Q: What does RPA@r2SCAN give for Hf4Mn [I4/m]?
A: The formation enthalpy is -0.03 eV atom⁻¹.

Task: estimate the SevenNet-0 (machine-learned potential) result for Hg3Be2Se5 [R3m].
Answer: elastic stiffness coefficient c44 11.02 GPa, polycrystalline Poisson's ratio ν (Hill average) 0.393, longitudinal sound speed in the polycrystalline material 3.190 km/s, vt (polycrystal) 1.342 km/s and θD from the mean sound velocity 154.5 K